Mg<sub>4</sub>Te<sub>3</sub>Se in P-4m2
functional: r2SCAN+rVV10 and r2SCAN
position of the strongest Raman peak: 287 cm⁻¹
area fraction of the most intense Raman line in per cent: 59
Raman efficiency (strongest line): 78 ×10⁻⁹ per cm per sr
spectrally integrated Raman efficiency (all bands): 130 ×10⁻⁹ per cm per sr
average electronic dielectric constant: 4.83

SrCaAs2 in P-62m
functional: r2SCAN+rVV10 and r2SCAN
position of the strongest Raman peak: 239 cm⁻¹
area fraction of the most intense Raman line in per cent: 33
Raman efficiency (strongest line): 14000 ×10⁻⁹ per cm per sr
spectrally integrated Raman efficiency (all bands): 41000 ×10⁻⁹ per cm per sr
average electronic dielectric constant: 7.72